First-principles data

At the PBEsol level, the band of the umbrella of SiH3 bonded to Ge (one mode per cell) at the reacting site after the step SiH4(g) → SiH3* + H* (at two bonded surface atoms (bare Ge and bare Ge)) on (110)-oriented germanium with hydrogen surface termination outside the reaction site (1.4 nm² cell) (remark: not checked against measurements; the product may have lower forms) shows an infrared intensity per cell for polarization perpendicular to the surface of 80 km/mol.
At the rev-vdW-DF2 level, the band of the antisymmetric Si-H stretch of SiH2 bonded to Ge and Si (one mode per cell) at the reacting site after the step Si2H6(g) → Si2H5* + H* (at the two atoms of one dimer (bare Si and bare Ge)) on otherwise H-terminated Si(001)-2×1 (2.4 nm² cell) (remark: not checked against measurements; the product may have lower forms) shows an infrared intensity per cell for polarization perpendicular to the surface of 11 km/mol.
At the r2SCAN+rVV10 level, the band of the bend of OH bonded to Si (mixed with the Si-O stretch of OH bonded to Si; motion of the slab's own bonds; the lower in wavenumber of 2 such; one mode per cell) at the reacting site before the step O-H* + Si(nPr)Cl3 → O-Si(nPr)Cl2* + HCl on a-SiO2 terminated by OH at an areal density of 4.1 nm⁻² (1.5 nm² cell) (remark: not checked against measurements; one small patch, and a learned potential made the glass; less sure, as it couples to atoms that were held) shows an infrared intensity per cell for polarization perpendicular to the surface of 20 km/mol.
According to PBEsol, the band of the N-H stretch of weakly hydrogen-bonded NH bonded to two Si (one mode per cell) at the reacting site after the step N-H* + SiH3(NiPr2) → N-SiH3* + HNiPr2 on β-Si3N4(0001) with 6.0 NH2 and 6.0 NH per nm² (1.5 nm² cell) (remark: not checked against measurements; the product may have lower forms; rough, from few k-points) has a per-cell infrared absorption intensity summed over x and y in the surface plane of 180 km/mol.
According to PBEsol, the band of the bend of NH bonded to Al and Hf (mixed with the rock of NH2 bonded to Al; the lower in wavenumber of 2 such; one mode per cell) at the reacting site after the step N-H* + Hf(NEtMe)4 → N-Hf(NEtMe)3* + HNEtMe on NH2/H-terminated AlN(10-10) (one NH2 on each surface Al, one H on each surface N) (0.9 nm² cell) (remark: not checked against measurements; the product may have lower forms; rough, from few k-points) has a per-cell infrared absorption intensity summed over x and y in the surface plane of 200 km/mol.
At the r2SCAN+rVV10 level, the band of the bend of OH bonded to two Al (the 6th highest in wavenumber of 6 such; one mode per cell) on a-Al2O3 terminated by OH at an areal density of 7.2 nm⁻² (1.1 nm² cell) (remark: not checked against measurements; one small patch, and a learned potential made the glass) shows an infrared intensity per cell for polarization perpendicular to the surface of 65 km/mol.
According to PBEsol, the band of the bend of OH bonded to two Hf (the lower in wavenumber of 2 such; one mode per cell) at the reacting site before the step OH* + CF3COOH → O2CCF3* + H2O on hydroxylated m-HfO2(-111) surface (OH coverage: 2.3 nm⁻² terminal, 2.3 nm⁻² bridging) (1.3 nm² cell) (remark: not checked against measurements) has an infrared intensity per cell for polarization perpendicular to the surface of 25 km/mol.
According to r2SCAN+rVV10, the band of the antisymmetric deformation of SiH3 bonded to Si (2 modes per cell) at the reacting site after the step SiH4(g) → SiH3* + H* (at the two atoms of one dimer (bare Si and bare Si)) on clean Si0.5Ge0.5(001)-2×1 (2.5 nm² cell) (remark: not checked against measurements; this method's intensities are noisy on Si and Ge, and weak ones by twofold or more; the product may have lower forms) has an infrared intensity per cell for polarization perpendicular to the surface of 2.3 km/mol.